| Compound | Space group | Method | Result |
|---|---|---|---|
| Hf₃Ni₂Si₃ | Cmcm | r2SCAN | density of states within about 0.4 eV of the Fermi level 0.450 states/eV per atom |
| beta-Sn3N4 | P63/m | PBEsol | lowest optical phonon at the zone centre (negative if imaginary) 32.06 cm⁻¹ |